Simulation summary

formula & symmetry & system & method & result \\
\hline
HfTi3N4 & Cmmm & (201) surface & the study of adsorption in HSE06 (starting from r²SCAN's structures) & HSE06 ΔE$_{ads}$(H) -0.38 eV; HSE06 ΔE$_{ads}$(Cl) -2.36 eV; E$_{ads}$(H) − E$_{ads}$(Cl) (HSE06) 1.98 eV \\
TaMoBC & #63 & - & r2SCAN & V/N 11 A^3/atom \\
wurtzite-derived Zn$_{2}$PN$_{3}$ & - & - & HSE06 & V/N 10 A^3/atom \\
Zr$_{2}$CuGeSi$_{3}$ & #63 & - & r2SCAN & Wulff-averaged surface energy 1.64 J m⁻²; percentage of total facet area from the dominant form in the equilibrium morphology 27 %; particle flatness (Wulff model) 1.025; crystal elongation from the Wulff construction 1.03; sphericity (Wulff construction) 0.94; energy of formation of a 5 nm nanocrystal -0.363 eV per atom \\
CaPtSb & #216 & (110)-oriented surface & r²SCAN+rVV10 & E$_{surf}$ 0.8 J m⁻² \\
GeNb$_{3}$Te$_{6}$ & #62 & (010)-oriented surface & r2SCAN & E$_{ad}$ (intact H$_{2}$O, r2SCAN) -0.10 eV \\
BiMnO(AsO$_{4}$) & #2 & - & r²SCAN+U & maximum on-site magnetic moment 4.22 μB; J$_{s}$ 0.00 T; energy of the lowest non-ferromagnetic order relative to the ferromagnetic state -4 meV per magnetic atom \\
MnPt$_{5}$Sn & #123 & neutral Mn vacancy (V$_{Mn}$) & r²SCAN with the RPA's correction & RPA-corrected manganese vacancy formation energy 3.40 eV \\